DFT-HSE06 run on monoclinic Ag4 La1 Zn8 (space group C2/m), neutral Zn vacancy (VZn) (site 4 of 4), calculated in a cell of 26 atoms finished: near-Fermi-level density of states (DOS, window half-width ≈ 0.4 eV) = 0.349 states/eV per atom
HISS run on tetragonal Ag1 Cu3 Pt1 (space group I4mm) finished: near-Fermi-level density of states (DOS, window half-width ≈ 0.4 eV) = 0.277 states/eV per atom
DFT-r2SCAN run on monoclinic La3 Pt8 Y1 (space group Cm), Ag substituting for Pt (AgPt) (site 1 of 4), 1 of 24 replaced finished: near-Fermi-level density of states (DOS, window half-width ≈ 0.4 eV) = 0.475 states/eV per atom
BEEF-vdW run on Ba2Au3Sn4Ge (space group P-4m2), neutral Sn-on-Au antisite (5-fold site), 30-atom cell finished: near-Fermi-level density of states (DOS, window half-width ≈ 0.4 eV) = 0.357 states/eV per atom
DFT-HSE06 run on monoclinic Cu5 Ni6 Ta1 (space group P2/m), neutral Cu-on-Ni antisite defect (CuNi) (next to 7 Cu, 4 Ni and 1 Ta), calculated in a cell of 24 atoms finished: near-Fermi-level density of states (DOS, window half-width ≈ 0.4 eV) = 0.309 states/eV per atom
DFT-HSE06 run on Sc4Mn4Pb3Si (space group I4mm) finished: near-Fermi-level density of states (DOS, window half-width ≈ 0.4 eV) = 0.325 states/eV per atom, degree of spin polarisation around EF = -41.82 %, maximum local spin moment = 4.278 μB, energy of mixing ΔE_mix (reference states: ScMnPb and ScMnSi, both in space group P4/nmm) = 34.54 meV/atom
DFT-r2SCAN run on monoclinic S8 V5 (space group C2/m), Mg substituting for vanadium (Mg_V) (site 1 of 3), 1 of 10 replaced finished: near-Fermi-level density of states (DOS, window half-width ≈ 0.4 eV) = 0.335 states/eV per atom, degree of spin polarisation around EF = 96.68 %, total magnetic moment per cell = 15 μB, maximum local spin moment = 1.921 μB
vdW-DF3-opt2 run on Sc3Si2 (space group P4/mbm) finished: near-Fermi-level density of states (DOS, window half-width ≈ 0.4 eV) = 0.927 states/eV per atom
DFT-PBEsol run on trigonal Ag1 Cu1 Ir3 Ru5 (space group P3m1), Pd substituting for Ir (PdIr) (site 1 of 3), 16.7% Pd doping finished: near-Fermi-level density of states (DOS, window half-width ≈ 0.4 eV) = 1.052 states/eV per atom, degree of spin polarisation around EF = 0.29 %, total magnetic moment per cell = 0.883 μB, maximum local spin moment = 0.418 μB
DFT-HSE06 run on hexagonal Bi1 Ti6 Zn1 (space group P-6m2) finished: near-Fermi-level density of states (DOS, window half-width ≈ 0.4 eV) = 0.690 states/eV per atom
HSE12s run on monoclinic ordered Zr0.8Ti0.2C (space group C2/m), Na substituting for Zr (NaZr) (site 1 of 2), 1 of 12 replaced finished: near-Fermi-level density of states (DOS, window half-width ≈ 0.4 eV) = 0.262 states/eV per atom
DFT-HSE06 run on monoclinic ordered Mg0.75Zn0.25Pt (space group C2/m), Pb substituting for Mg (PbMg) (next to 8 Pt and 4 Zn), 1 of 12 replaced (remark: doubtful) finished: near-Fermi-level density of states (DOS, window half-width ≈ 0.4 eV) = 0.201 states/eV per atom
BEEF-vdW run on Ta (space group Im-3m) finished: near-Fermi-level density of states (DOS, window half-width ≈ 0.4 eV) = 1.349 states/eV per atom
DFT-r2SCAN run on orthorhombic Rh4 Sb1 Sn3 Sr2 (space group C222), Pb substituting for Sn (PbSn) (5-fold site), 1 of 9 replaced finished: near-Fermi-level density of states (DOS, window half-width ≈ 0.4 eV) = 0.531 states/eV per atom
DFT-r2SCAN run on Zr2Ti2CrN5 (space group R3m), neutral Zr vacancy (site 1 of 2), 40-atom cell finished: near-Fermi-level density of states (DOS, window half-width ≈ 0.4 eV) = 0.305 states/eV per atom, degree of spin polarisation around EF = -8.05 %, total magnetic moment per cell = 9.175 μB, maximum local spin moment = 2.421 μB
HSE03 run on trigonal Cr3 N1 (space group P312), neutral Cr vacancy (VCr), calculated in a cell of 24 atoms finished: near-Fermi-level density of states (DOS, window half-width ≈ 0.4 eV) = 0.694 states/eV per atom